First-principles data

At the PBEsol ΔSCF on r²SCAN+rVV10 geometries level, a surface Zn atom (bonded to 3 O and 2 F; 1.4 Å below the adsorbate-free surface's top heavy atom) beside intact adsorbed EtSH on fluorinated wurtzite-phase ZnO(101̄0) carrying 11.9 F/nm² (at a coverage of 0.75/nm²) (remark: its lab check passed, but had no case like this; the surface is metastable, as it has a lower form; its calibration, in a metal, may not carry over; a bond of the surface opens) shows an E_B(Zn 2p3/2) (adsorbate-free surface E_vac = 0, calibrated to one experimental line) of 1027.78 eV.